DFT results

r2SCAN gives an unsaturated bond on a Si atom bonded to three C atoms, close to the interface of SiO2 on the polar faces of 4H-SiC, model 3 (0.6 Å into the 4H-SiC from interface 1, the Si face, (0001), of 4H-SiC against SiO2, total charge -1, reaction: Si-H + H in a bond of the channel → bare Si + H2) (remark: one path at one site in one model; the bonds that change differ from those named; the same calculation in HSE06 missed its lab check) an energy of the initial state relative to the neutral dangling bond alone, H2 in the gas and an electron at the conduction edge of 4H-SiC of -0.86 eV, an energy of the transition state relative to the neutral dangling bond alone, H2 in the gas and an electron at the conduction edge of 4H-SiC of 0.69 eV and an energy of the final state relative to the neutral dangling bond alone, H2 in the gas and an electron at the conduction edge of 4H-SiC of -0.22 eV.